Simulation summary

a mean-field microkinetic model on rev-vdW-DF2 (worse than guessing on published processes) predicts that the Cu(acac)2/O3 thermal ALD process for Cu on Cu(111) (doses: 10 Pa for 2 s then 100 Pa for 10 s, with 5 s purges, acac: acetylacetonate) (remark: this model missed its lab check; the growth of metal is probably false, as such processes give oxides; the precursor already loosens a ligand as it lands; the model has no sink for the precursor's carbon, so any that stays limits growth; saturation is unsure, as dense layers rebuild the surface; self-limited growth) has a net Cu loading per cycle at T = 100 °C of 3.0 atoms/nm², a net Cu loading per cycle at T = 200 °C of 3.6 atoms/nm² and a net Cu loading per cycle at T = 300 °C of 9.6 atoms/nm².